Computed values

We ran LDA on rhombohedral NaHF₂ (R3̄m) and found that its VRH shear modulus G is 9.84 GPa, its Hill-averaged Young's modulus is 27.46 GPa, its ν_VRH is 0.395, its vL (polycrystal) is 4.929 km s⁻¹ and its transverse wave speed cT in a polycrystalline solid is 2.051 km s⁻¹.

When hexagonal MnCN₂ (P6₃/mmc) is calculated with HISS (remark: not the ground state), the VRH shear modulus G is 31.10 GPa, the Hill-averaged Young's modulus is 85.04 GPa, the elastic modulus C11 is 140.0 GPa, the elastic modulus C12 is 57.90 GPa, the elastic modulus C13 is 76.95 GPa and the elastic modulus C33 is 344.6 GPa.

When tetragonal CoNi₃Cu₄ (P4mm) is calculated with EAM (force field), the VRH shear modulus G is 67.22 GPa, the Hill-averaged Young's modulus is 173.4 GPa, the elastic modulus C11 is 191.5 GPa, the elastic modulus C12 is 115.2 GPa, the elastic modulus C13 is 110.6 GPa and the elastic modulus C33 is 181.3 GPa.

We ran HSE06 on tetragonal ordered MnSe₀.₂Te₀.₈ (I4̄m2) (at the lattice parameters of Cd₅SeTe₄) and found that its VRH shear modulus G is 14.42 GPa, its Hill-averaged Young's modulus is 37.44 GPa, its elastic modulus C11 is 53.54 GPa, its elastic modulus C12 is 15.34 GPa, its elastic modulus C13 is 24.61 GPa and its elastic modulus C33 is 42.91 GPa.

When tetragonal Zr₂TaMn₃ (P4/mmm) is calculated with MACE-MPA-0 (machine-learned potential), the VRH shear modulus G is 75.44 GPa, the Hill-averaged Young's modulus is 194.9 GPa, the elastic modulus C11 is 297.7 GPa, the elastic modulus C12 is 92.04 GPa, the elastic modulus C13 is 90.42 GPa and the elastic modulus C33 is 263.7 GPa.

We ran PET-OMat-S (machine-learned potential) on monoclinic Ru₂Pt₂PdMn₂Ni (C2/m) (at the lattice parameters of Fe₂Pt₂PdMn₂Ni) and found that its VRH shear modulus G is 99.75 GPa, its Hill-averaged Young's modulus is 260.3 GPa, its ν_VRH is 0.305, its vL (polycrystal) is 5.207 km s⁻¹, its transverse wave speed cT in a polycrystalline solid is 2.759 km s⁻¹ and its ΘD (elastic) is 383.3 K.

When tetragonal Li₈Sn (I4/mmm) is calculated with PET-OMat-S (machine-learned potential), the VRH shear modulus G is 7.90 GPa, the Hill-averaged Young's modulus is 20.83 GPa, the elastic modulus C11 is 43.69 GPa, the elastic modulus C12 is 0.92 GPa, the elastic modulus C13 is 9.89 GPa and the elastic modulus C33 is 45.06 GPa.

When rhombohedral HgZn₃S₂Se₂ (R3m) is calculated with Stillinger-Weber (force field), the VRH shear modulus G is 26.68 GPa, the Hill-averaged Young's modulus is 71.46 GPa, the elastic modulus C11 is 105.5 GPa, the elastic modulus C12 is 54.61 GPa, the elastic modulus C13 is 55.79 GPa and the elastic modulus C33 is 126.0 GPa.

We ran MACE-MPA-0 (machine-learned potential) on monoclinic CsK₂Cu₃C₆ (C2/m) and found that its VRH shear modulus G is 15.94 GPa, its Hill-averaged Young's modulus is 41.72 GPa, its ν_VRH is 0.309, its vL (polycrystal) is 4.626 km s⁻¹, its transverse wave speed cT in a polycrystalline solid is 2.433 km s⁻¹ and its ΘD (elastic) is 279.5 K.

When hexagonal YLuCu₂Si₂ (P6̄m2) is calculated with PET-OMat-S (machine-learned potential), the VRH shear modulus G is 61.57 GPa, the Hill-averaged Young's modulus is 152.0 GPa, the elastic modulus C11 is 208.8 GPa, the elastic modulus C12 is 57.39 GPa, the elastic modulus C13 is 64.45 GPa and the elastic modulus C33 is 107.9 GPa.

When tetragonal CaPbTe₂ (P4/mmm) is calculated with PET-OMAD-S (machine-learned potential), the VRH shear modulus G is 21.75 GPa, the Hill-averaged Young's modulus is 55.42 GPa, the elastic modulus C11 is 69.01 GPa, the elastic modulus C12 is 42.38 GPa, the elastic modulus C13 is 10.23 GPa and the elastic modulus C33 is 103.8 GPa.

We ran SevenNet-l3i5+D3(BJ) (machine-learned potential) on rhombohedral NiHgF₆ (R3̄) and found that its VRH shear modulus G is 14.72 GPa, its Hill-averaged Young's modulus is 38.51 GPa, its elastic modulus C11 is 50.46 GPa, its elastic modulus C12 is 16.75 GPa, its elastic modulus C13 is 27.14 GPa and its elastic modulus C33 is 64.15 GPa.

When orthorhombic FePt₂Co (Pmmm) is calculated with PET-OMat-S (machine-learned potential), the VRH shear modulus G is 130.9 GPa, the Hill-averaged Young's modulus is 239.6 GPa, the ν_VRH is -0.085, the vL (polycrystal) is 3.896 km s⁻¹, the transverse wave speed cT in a polycrystalline solid is 2.860 km s⁻¹ and the ΘD (elastic) is 389.3 K.

We ran PET-OMat-S (machine-learned potential) on rhombohedral Lu₂GeSe (R3̄m) (at the lattice parameters of Lu₂SiSe) and found that its VRH shear modulus G is 43.36 GPa, its Hill-averaged Young's modulus is 108.0 GPa, its elastic modulus C11 is 117.5 GPa, its elastic modulus C12 is 42.94 GPa, its elastic modulus C13 is 47.31 GPa and its elastic modulus C33 is 128.7 GPa.

When Pb3Sn2HgS6 (C2/m) is calculated with PBEsol, the VRH shear modulus G is 23.34 GPa, the Hill-averaged Young's modulus is 60.87 GPa, the ν_VRH is 0.304, the vL (polycrystal) is 3.402 km s⁻¹, the transverse wave speed cT in a polycrystalline solid is 1.807 km s⁻¹ and the ΘD (elastic) is 207.7 K.

We ran SevenNet-l3i5 (machine-learned potential) on trigonal Na₂BeSnP₂ (P3m1) (at the lattice parameters of Na₂BeGeP₂) and found that its VRH shear modulus G is 23.99 GPa, its Hill-averaged Young's modulus is 63.85 GPa, its elastic modulus C11 is 140.5 GPa, its elastic modulus C12 is 69.25 GPa, its elastic modulus C13 is 30.50 GPa and its elastic modulus C33 is 73.07 GPa.

When Hg2Cd3Se4Te (Imm2) is calculated with Stillinger-Weber (force field), the VRH shear modulus G is 23.10 GPa, the Hill-averaged Young's modulus is 60.02 GPa, the ν_VRH is 0.299, the vL (polycrystal) is 3.449 km s⁻¹, the transverse wave speed cT in a polycrystalline solid is 1.847 km s⁻¹ and the ΘD (elastic) is 199.9 K.

We ran SevenNet-0 (machine-learned potential) on cubic Ta₇Pd (Pm3̄) and found that its VRH shear modulus G is 51.06 GPa, its Hill-averaged Young's modulus is 142.0 GPa, its elastic modulus C11 is 295.7 GPa, its elastic modulus C12 is 177.9 GPa, its elastic modulus C44 is 46.41 GPa and its ν_VRH is 0.391.

We ran PET-MAD-S 1.6 (machine-learned potential) on Na6H4ClF (C2/m) and found that its VRH shear modulus G is 17.64 GPa, its Hill-averaged Young's modulus is 42.19 GPa, its ν_VRH is 0.196, its vL (polycrystal) is 5.105 km s⁻¹, its transverse wave speed cT in a polycrystalline solid is 3.140 km s⁻¹ and its ΘD (elastic) is 416.5 K.

We ran PET-MAD-S 1.6 (machine-learned potential) on tetragonal Zr₂WAl₂ (P4/mbm) and found that its VRH shear modulus G is 70.70 GPa, its Hill-averaged Young's modulus is 178.7 GPa, its elastic modulus C11 is 199.6 GPa, its elastic modulus C12 is 128.2 GPa, its elastic modulus C13 is 86.69 GPa and its elastic modulus C33 is 157.7 GPa.

We ran PET-MAD-S 1.6 (machine-learned potential) on tetragonal ordered AlP₀.₄As₀.₆ (I4̄m2) and found that its VRH shear modulus G is 42.61 GPa, its Hill-averaged Young's modulus is 106.8 GPa, its elastic modulus C11 is 137.7 GPa, its elastic modulus C12 is 25.50 GPa, its elastic modulus C13 is 53.10 GPa and its elastic modulus C33 is 110.5 GPa.

We ran MACE-MPA-0 (machine-learned potential) on cubic TiMnFePt (F4̄3m) and found that its VRH shear modulus G is 47.42 GPa, its Hill-averaged Young's modulus is 130.3 GPa, its elastic modulus C11 is 194.8 GPa, its elastic modulus C12 is 162.1 GPa, its elastic modulus C44 is 93.18 GPa and its ν_VRH is 0.374.

We ran PET-MAD-S 1.6 (machine-learned potential) on orthorhombic Pb₂Sn₄MgCdTe₈ (Fmmm) and found that its VRH shear modulus G is 12.41 GPa, its Hill-averaged Young's modulus is 33.77 GPa, its ν_VRH is 0.361, its vL (polycrystal) is 2.920 km s⁻¹, its transverse wave speed cT in a polycrystalline solid is 1.364 km s⁻¹ and its ΘD (elastic) is 144.2 K.

When tetragonal K₂ZnCdAs₂ (P4̄m2) is calculated with PET-OMat-S (machine-learned potential), the VRH shear modulus G is 13.17 GPa, the Hill-averaged Young's modulus is 33.41 GPa, the elastic modulus C11 is 50.82 GPa, the elastic modulus C12 is 15.50 GPa, the elastic modulus C13 is 13.80 GPa and the elastic modulus C33 is 33.12 GPa.

When Mg2IrRhZn4 (Amm2) is calculated with PET-OMAD-S (machine-learned potential), the VRH shear modulus G is 23.30 GPa, the Hill-averaged Young's modulus is 64.14 GPa, the ν_VRH is 0.376, the vL (polycrystal) is 3.877 km s⁻¹, the transverse wave speed cT in a polycrystalline solid is 1.726 km s⁻¹ and the ΘD (elastic) is 229.8 K.

When orthorhombic Ti₂Ta₃V₃ (Immm) is calculated with SevenNet-0 (machine-learned potential), the VRH shear modulus G is 30.83 GPa, the Hill-averaged Young's modulus is 87.56 GPa, the ν_VRH is 0.420, the vL (polycrystal) is 4.684 km s⁻¹, the transverse wave speed cT in a polycrystalline solid is 1.739 km s⁻¹ and the ΘD (elastic) is 232.7 K.

When tetragonal Bi₃O₄I (P4/mmm) is calculated with MACE-MPA-0 (machine-learned potential), the VRH shear modulus G is 22.19 GPa, the Hill-averaged Young's modulus is 58.86 GPa, the elastic modulus C11 is 122.7 GPa, the elastic modulus C12 is 66.44 GPa, the elastic modulus C13 is 26.22 GPa and the elastic modulus C33 is 66.72 GPa.

When TaNi2Mo8 (C2/m) is calculated with EAM (force field), the VRH shear modulus G is 97.57 GPa, the Hill-averaged Young's modulus is 252.0 GPa, the ν_VRH is 0.292, the vL (polycrystal) is 5.606 km s⁻¹, the transverse wave speed cT in a polycrystalline solid is 3.041 km s⁻¹ and the ΘD (elastic) is 407.4 K.

When trigonal Hf₃C₂N (P3̄m1) is calculated with PET-OMat-S (machine-learned potential), the VRH shear modulus G is 176.1 GPa, the Hill-averaged Young's modulus is 425.2 GPa, the elastic modulus C11 is 478.2 GPa, the elastic modulus C12 is 124.5 GPa, the elastic modulus C13 is 128.4 GPa and the elastic modulus C33 is 461.4 GPa.

We ran rev-vdW-DF2 on tetragonal CH₄N₂Te (P4/nmm) and found that its VRH shear modulus G is 8.14 GPa, its Hill-averaged Young's modulus is 21.25 GPa, its elastic modulus C11 is 24.35 GPa, its elastic modulus C12 is 8.81 GPa and its elastic modulus C13 is 16.00 GPa.

When SrCaAs4 (C2/m) is calculated with PET-MAD-S 1.6 (machine-learned potential), the VRH shear modulus G is 20.80 GPa, the Hill-averaged Young's modulus is 55.03 GPa, the ν_VRH is 0.323, the vL (polycrystal) is 4.090 km s⁻¹, the transverse wave speed cT in a polycrystalline solid is 2.091 km s⁻¹ and the ΘD (elastic) is 239.0 K.

Experiment gives NbO2 (I41/a) a shear modulus of 97.19 GPa (tetragonal, 296 K, Hill average from single-crystal constants, ultrasonic pulse), a C11 of 433 GPa (low-temperature phase (distorted rutile), single crystal, low temperature), a C12 of 93 GPa (low-temperature phase (distorted rutile), single crystal, low temperature), a C13 of 171 GPa (single crystal, 293 K) and a C33 of 388 GPa (low-temperature phase (distorted rutile), at low temperature). We ran SevenNet-l3i5 (machine-learned potential) on α-NbO₂ (I4₁/a) and found that its VRH shear modulus G is 64.21 GPa, its Hill-averaged Young's modulus is 175.0 GPa, its elastic modulus C11 is 305.3 GPa, its elastic modulus C12 is 137.2 GPa, its elastic modulus C13 is 173.6 GPa and its elastic modulus C33 is 343.3 GPa.